grain-boundary Al in fcc Au, S11 (113)[1$\bar{1}$0] symmetric tilt boundary, solute concentration at the boundary of 1 atom/0.71 nm²; DFT (r2SCAN) (remark: not checked against measurements; a lower, rearranged form isn't counted); segregation energy to the free surface, referenced to a substitutional solute in bulk Au, most favourable site on either fracture surface (negative favours segregation): -0.26 eV